DFT results

At the r2SCAN+rVV10 level, a Mo atom (in ClMoO2; bonded to 2 O and Cl, and to As of the surface) of the adsorbed product of the step MoO2Cl2 → MoO2Cl* + Cl* on clean GaAs(110) (coverage 0.74 per nm²) (remark: the product may have lower forms) shows a bond length Mo-O of 1.73 Å, a bond length Mo-Cl of 2.23 Å, a bond length Mo-As (to the surface) of 2.46 Å and a height above the adsorbate-free surface's top heavy atom of 1.2 Å.
According to HSE06 on r2SCAN geometries, an O atom (neighbours Ga at 1.82 Å (which has 3 O), Ga at 1.87 Å (4 O), Ga at 1.99 Å (5 O); 3.69 Å from the defect) at interstitial H (charge 0; as a hydroxyl; nearest metals Ga at 2.2 Å, Ga at 2.6 Å, Ga at 2.7 Å, Ga at 2.7 Å and Ga at 2.7 Å) in Ga2O3 in the amorphous state (remark: a learned potential made the glass; this form is never the stable one in HSE06) has a net s spin on the atom (in its PAW sphere) of 0.007 electrons and a net p spin on the atom (in its PAW sphere) of 0.048 electrons.
According to ωB97X-D3(BJ), gaseous GaHCl⁺ (singlet, cation of: chlorohydridogallium) has a Hirshfeld charge on the Ga atom of 0.93 e, a Hirshfeld charge on the H atom of 0.04 e and a Hirshfeld charge on the Cl atom of 0.04 e.
According to r2SCAN+rVV10//rev-vdW-DF2, the reaction CHC(a) → C2(a) + H(a) on Al-terminated γ-TiAl(110) (remark: the same calculation in rev-vdW-DF2 missed its lab check; the slab's lower magnetic state isn't used) has an activation barrier from the adsorbed reactant of 1.41 eV.
At the rev-vdW-DF2 level, silver replacing one host atom in the outermost plane of the aluminum (111) surface shows a height of Ag above the clean surface's top atoms of 0.00 Å, a displacement of Ag from the lattice site of 0.01 Å, a distance from Ag to the nearest Al of 2.85 Å, a Bader charge of Ag of -0.86 e and a largest displacement of a host atom of 0.06 Å.
According to HSE06 on r2SCAN geometries, an O atom (bonded to 2 Ga and 1 Zn; 3.69 Å from the defect) at interstitial H (charge +1; as a hydroxyl; nearest metals Ga at 2.6 Å, Zn at 2.7 Å, In at 2.7 Å, In at 3.0 Å and In at 3.0 Å) in a-InGaZnO4 model prepared by cooling at 270 K/ps (remark: such values missed their lab check; a learned potential made the glass; includes a lasting rearrangement of the glass) has a quadrupole coupling C_Q of ¹⁷O of 4.77 MHz.
At the r2SCAN+rVV10 level, AlMe2(OiPr) adsorbed on bare W(110) (coverage 0.88 per nm², intact) (remark: at best metastable, as a reacted form is lower in r2SCAN+rVV10) shows a shortest bond from adsorbate Al to surface W of 2.77 Å, a shortest bond from adsorbate C to surface W of 2.50 Å, a shortest bond from adsorbate O to surface W of 2.08 Å, a largest change in Al-O bond length on adsorption of 0.143 Å, a largest change in Al-C bond length on adsorption of 0.095 Å and a largest change in C-O bond length on adsorption of 0.032 Å.
At the HSE06 on r2SCAN geometries level, an O atom (bonded to 1 Ga and 2 Zn; to 1 In, 1 Ga and 1 Zn without the defect; 2.42 Å from the defect) at interstitial H (charge -1; as H on metal; nearest metals In at 1.7 Å, Ga at 2.6 Å, Zn at 2.7 Å, Ga at 2.8 Å and Zn at 3.1 Å) in amorphous In-Ga-Zn oxide (In:Ga:Zn = 2:1:3) (remark: such values missed their lab check; a learned potential made the glass; usually not the lowest form at this charge; includes a lasting rearrangement of the glass) shows a quadrupole coupling C_Q of ¹⁷O of 4.47 MHz.